Computed values

| Crystal | Symmetry | Case | Method | Remark | Average electron effective mass [m0] | experiment |
|---|---|---|---|---|---|---|
| SnGe7Se8 | Cm | - | r2SCAN+rVV10 | - | 0.24 | - |
| TiO2 | Fm-3m | on the lattice of ZrO2 | DFT (PBE) | - | 0.95 | unstrained TiO2 (anatase, I41/amd): electron mass = 1 m_e (approximate) |
| In₄AlGaSe₃S₃ | Cm, No. 8 | ε_biax = +2% in the (001) plane | PBE+D3(BJ) | doubtful | 0.23 | - |
| In₂Al₂S₅O | C2, No. 5 | uniaxial ε_[100] = +2%, ε⊥ = 0 | DFT (PBEsol) | - | 0.13 | - |
| 14H-SiC | - | - | DFT (PBEsol) | - | 0.46 | SiC (α, wurtzite, P63mc): electron mass = 0.6 m_e |
| InGaMgO₄ | R3m, No. 160 | uniaxial strain ∥ [0001]: +1% | DFT (PBE) | - | 0.23 | - |
| In₄GaAlN₆ | Cm, No. 8 | - | DFT (PBEsol) | - | 0.06 | - |
| YSc₂InN₄ | Pmm2, No. 25 | ε_biax = -2% in the (001) plane | rSCAN | - | 0.30 | - |
| CsCuCl₃ | C222₁, No. 20 | ε_biax = -0.5% in the (001) plane | BLYP+D3 | doubtful: the gap is so narrow that the bands may be inverted | 3.14 | - |
| CsKAgSbCl₆ | P4/nmm, No. 129 | - | DFT (PBEsol) | - | 0.35 | - |
| InAl2N3 | Cc | - | DFT (PBEsol) | - | 0.23 | - |
| HfGeSi₂O₈ | I-4m2, No. 119 | - | LAK | - | 0.42 | - |
| half-Heusler TaFeSb | - | - | DFT (r2SCAN) | - | 0.35 | - |
| LuPO₄ | P6₂22, No. 180 | - | TPSS | - | 0.47 | - |
| AgSbF₄ | Cmmm, No. 65 | - | DFT (PBE) | - | 0.95 | - |
| ordered Sn₀.₅Ge₀.₅Se | Pmc2₁, No. 26 | uniaxial strain ∥ [100]: -1% | DFT (PBE) | - | 0.26 | - |